Simulation summary

Q: What does HSEsol give for tetragonal InN₄Sc₂Y (100) (space group #119) (11.6 Å film)?
A: The electron affinity χ is 2.40 eV.

Task: estimate the rVV10 result for zinc-blende BiIn (110) (14.2 Å film) (remark: doubtful).
Answer: mean density of states in a window of roughly ±0.2 eV centred on EF 0.051 states/eV per atom